Calculated properties

HSE06 run on CdHgTe2 (P3m1), Sb on the Hg site, substituted fraction x = 1/9 finished: calculated largest spacing between adjacent energy levels near the Fermi level = 0.802 eV, calculated E_LUMO − E_HOMO = 0.000 eV
LDA run on Ag8In3 (C2/m), (110) facet, 7.4-Å-thick slab finished: electron work function = 4.6 eV
HSE06 run on Ag4Zn5, (100) film, approximately 8 Å thick, {110} in cubic notation, with magnesium replacing the outermost silver (remark: doubtful) finished: near-Fermi-level density of states (DOS, window half-width ≈ 0.2 eV) = 0.288 states/eV per atom
r2SCAN run on In3Ga5N8 (Cm), neutral H at an interstitial site, 32-atom host supercell finished: maximum change in position of a host atom = 0.246 angstrom
r2SCAN run on Sr2CaInN (P4/mmm), Zr on the Sr site, substituted fraction x = 1/16 finished: a-axis length = 5.296 angstrom, lattice parameter c = 4.837 angstrom, average distance from the impurity site to the 2 nearest atoms = 2.128 angstrom, relative variation of the volume per atom = -2.004 %
r2SCAN run on vacancy-ordered double perovskite rubidium hexachlorozirconate, neutral Cl interstitial, 36-site supercell, all Δμ = 0 relative to the elemental phases finished: defect formation enthalpy ΔH_f = 1.2 eV
PBEsol run on CsSrF3 (R-3c), neutral Li interstitial, 30-atom cell finished: calculated largest spacing between adjacent energy levels near the Fermi level = 5.925 eV, calculated E_LUMO − E_HOMO = 0.000 eV
SevenNet-0 (machine-learned potential) run on HfPt2O6 (P-31m) (remark: without LO-TO splitting) finished: maximum zone-center phonon frequency (no LO-TO splitting) = 639 cm-1